First-principles data

Pt₂CuAl in I4/mmm, No. 139 by r2SCAN+rVV10 → density of states within about 0.2 eV of the Fermi level 0.228 states/eV per atom, mean Fermi velocity 10.08 10⁵ m/s
beta-NiAs₂ by HSE06 → density of states within about 0.2 eV of the Fermi level 0.270 states/eV per atom
Cr3Cu2 in I4/mmm, at 4 GPa by r2SCAN+rVV10 (remark: doubtful) → density of states within about 0.2 eV of the Fermi level 0.416 states/eV per atom, spin polarisation near the Fermi level 26.98 %, largest spin moment on one atom 2.808 μB
MgSc2Pd3 in P4/mmm by r²SCAN → density of states within about 0.2 eV of the Fermi level 0.504 states/eV per atom, Drude plasma energy (mean over directions) 6.070 eV, Drude plasma energy (in the basal plane) 5.842 eV, Drude plasma energy (along c) 6.502 eV, resistivity times mean free path, ρλ (mean over directions) 9.413 10⁻¹⁶ Ω m², resistivity times mean free path, ρλ (in the basal plane) 10.42 10⁻¹⁶ Ω m²
β-TiBr3 in P63/mcm, at 1 GPa by r2SCAN+rVV10 (remark: doubtful: the k-mesh, or the interpolation on it, may be too coarse) → density of states within about 0.2 eV of the Fermi level 0.745 states/eV per atom, spin polarisation near the Fermi level 58.00 %, largest spin moment on one atom 0.135 μB
YVN₂ in R3̄m, No. 166, in the unit cell of YTaN₂ by PBEsol → density of states within about 0.2 eV of the Fermi level 0.562 states/eV per atom, mean Fermi velocity 2.644 10⁵ m/s, Drude plasma energy (mean over directions) 3.203 eV, Drude plasma energy (in the basal plane) 3.402 eV, Drude plasma energy (along c) 2.762 eV, resistivity times mean free path, ρλ (mean over directions) 14.30 10⁻¹⁶ Ω m²
YPdAl5 in P4/mmm by HSE06 → density of states within about 0.2 eV of the Fermi level 0.270 states/eV per atom
W₃Mo₅ in C2, No. 5 by AM05 → density of states within about 0.2 eV of the Fermi level 0.560 states/eV per atom